Crystal & Symmetry & System & Theory & Remark & Formation enthalpy [eV] \\
\hline
RuLiF6 & #149 & neutral interstitial xenon atom, 24-atom supercell, elemental reference states & MS-B86bl & doubtful: it includes the strain energy of another functional's geometry & 6.34 \\
Al4Pd3Y2Mg & #115 & neutral missing palladium atom (8-fold site), 40-atom supercell, elemental reference states & DFT-PBEsol & - & 2.64 \\
Y2TaPd9 & P4/mmm & neutral Ta-on-Pd antisite (site 4 of 4), 24-atom cell, from the pure elements & optB88-vdW & doubtful: it includes the strain energy of another functional's geometry & 2.26 \\
Pd5PtLa2 & #55 & neutral antisite lanthanum on the palladium sublattice (site 3 of 3), 32-atom supercell, elemental reference states & hybrid DFT (HSE06) & doubtful: it includes the strain energy of another functional's geometry & 1.50 \\
Bi2CdRa2 & #72 & neutral missing bismuth atom, 30-atom supercell, elemental reference states & PET-MAD-S 1.6 (machine-learned potential) & - & 2.01 \\
Ag2SnSb & P21/m & neutral Ag vacancy (site 2 of 2), 32-atom cell, from the pure elements & OFR2 & doubtful: it includes the strain energy of another functional's geometry & 0.33 \\
AlCu5P & #123 & neutral interstitial hydrogen atom, 28-atom supercell, elemental reference states & DFT (LDA) & doubtful: it includes the strain energy of another functional's geometry & 0.10 \\
Fe4CaSr3O12 & #38 & neutral missing strontium atom (site 1 of 3), 40-atom supercell, elemental reference states & DFT (r2SCAN) & - & 8.87 \\